With RPBE//rev-vdW-DF2, we obtain for CCC* dissociation into C2* and C* on the Si-terminated TaSi$_2$(10$\bar{1}$2) surface (remark: not checked against measurements; the surface itself rearranges) a reaction energy (each species adsorbed separately) of 0.88 eV.

Calculations on gaseous Ir(thd) (name: (2,2,6,6-tetramethyl-3,5-heptanedionato)iridium) with B2GP-PLYP-D3(BJ)//ωB97X-D3(BJ) (remark: not checked against measurements; a ground state's spin is unsure; spin-contaminated) yield an adiabatic electron affinity of 0.59 eV.

Calculations on an O vacancy (charge +1; the missing O was bonded to 1 In and 2 Ga; nearest metals Ga at 1.5 Å, Ga at 1.9 Å, In at 2.4 Å, Ga at 3.5 Å and Ga at 3.5 Å) in amorphous In-Ga-O with In:Ga = 1:2 with LAK on r2SCAN geometries (remark: not checked against measurements; a learned potential made the glass; this form is never the stable one in HSE06) yield a standard deviation of the whole ESR pattern from In, Ga and H hyperfine splittings of 58.8 mT, a standard deviation of the whole ESR pattern from In, Ga and H hyperfine splittings (without the nucleus that adds most) of 21.8 mT and a participation ratio of the spin (as a share of a cell of about 180 atoms) of 0.047.

Calculations on an ordered monolayer of the phosphonic acid C12H27O3P (R-PO(OH)2 → RPO3H* + H*, R = dodecyl, H* on a surface anion) on bare α-Al$_2$O$_3$(0001) slab with rev-vdW-DF2 (remark: this kind of calculation missed its lab check; at one density or more, protons moved, so the layer isn't quite the equation's product; at one density or more, includes a rearrangement of the surface) yield a packing density with the lowest energy per molecule (out of 2.56, 3.41 and 5.11) of 2.56 molecules/nm².

Calculations on an In atom (bonded to 5 O at 2.06 to 2.33 Å) in amorphous oxide with a metal composition of In:Ga:Zn = 10:1:1 (defect-free, quenched sample 1) with r2SCAN with semicore states (remark: such values missed their lab check, which had only other elements; a learned potential made the glass; the sign means little, as η is near 1) yield a quadrupole coupling C_Q of ¹¹⁵In of -348 MHz.

Calculations on the reaction O-InMe2* + H2O → O-InMe(OH)* + CH4 (co-reactant's ligand exchange; following O-H* + InMe3 → O-InMe2* + CH4; the grafted In is bonded to one O and one OH of the surface) on α-cristobalite SiO$_2$(101) with single silanols (one OH per surface Si) at 4.9 per nm² (1.63 nm² cell) with transition-state theory on r2SCAN+rVV10 (remark: this method missed its lab check on barriers) yield a log10 of the rate constant of crossing the barrier in s⁻¹ (from the adsorbed state, 300 °C) of 4.7 and a log10 of the rate constant of crossing the barrier in s⁻¹ (from the adsorbed state, 400 °C) of 6.0.

With r2SCAN+rVV10, we obtain for a free-standing (101) film of 8 cation layers cut from polar orthorhombic (Pca21) Hf0.5Zr0.5O2 (polar axis c, Hf and Zr in alternate planes, at -3% biaxial strain, with 1 × (OH⁻ added on the positive face and H⁺ added on the negative face) per 35 Å² cell) (remark: not checked against measurements; sensitive to the arrangement of H) a vacuum level at the polarization's positive face minus that at its negative face of 0.00 eV.

Calculations on an O vacancy near the SiO$_2$/Si(001) interface (model 2) (0.2 Å into the amorphous SiO2 from interface 1, at a site bonded to 2 Si) with r2SCAN meta-GGA (remark: one site in one model; not converged with the cell's size; the same calculation in HSE06 missed its lab check) yield an effective correlation energy U (charge +1) of -1.80 eV.